formula; space group; method; shear modulus [GPa]; Young's modulus [GPa]
N2SnSr; No. 166; r2SCAN+rVV10; 83; 209
Ni3Sb; No. 139; DFT-r2SCAN; 79.9; 209
AgZn2InTe4; I-42m; r2SCAN+rVV10; 18; 49
Bi2Rh3S2; No. 166; DFT-r2SCAN; 38; 103
O9Sc2Ti3; No. 15; DFT-r2SCAN; 81; 213
hambergite (BBe2HO4); -; DFT-r2SCAN; 66; 156
FeGa2N3; Cmc21; DFT-r2SCAN; 92; 237
LiBa3CeMgCd4As7; R3m; DFT-r2SCAN; 32; 79
IrSb2Ta9; No. 115; r2SCAN+rVV10; 103; 267
Lu8Na6O18; No. 14; DFT-r2SCAN; 51; 131
CaSe2; Pa-3; DFT-r2SCAN; 15; 40
LaO4Pt2; No. 88; DFT-r2SCAN; 40; 110
O4Rh2Sr; No. 62; DFT-r2SCAN; 87; 227
thallium(I) orthovanadate (Tl3VO4); No. 44; r2SCAN+rVV10; 14; 36
CrGaO3; No. 161; DFT-r2SCAN; 113; 292
KSeTl; No. 62; r2SCAN+rVV10; 9; 22